Calculated properties

When interstitial Zr in monoclinic ZrO2 (space group P21/c) (charge +3, spin 1/2, about C1 symmetry, nucleus: Zr with 7 O at 2.01 to 2.26 Å, 2.96 Å from the atom with the most spin) is calculated with r2SCAN on HSE06 geometries (remark: hardly checked against measurements for such a metal; the orbital term is left out, and may be large; the isotropic part lacks core polarization; in a test radical the isotropic part was over 25% off the all-electron value), the ⁹¹Zr anisotropic hyperfine coupling constant b (A∥ = a + 2b) is -1.20 MHz.
We ran a collision-limit estimate on CCSD(T)//PBE0-D3(BJ) on the gas-phase reaction Sn(CF3)Cl3 → Sn(CF3)Cl2 + Cl (remark: not checked against measurements) and found that its log10(k∞,max/s⁻¹) at 200 °C is -21.3, its log10(k∞,max/s⁻¹) at 300 °C is -14.6 and its log10(k∞,max/s⁻¹) at 400 °C is -9.8.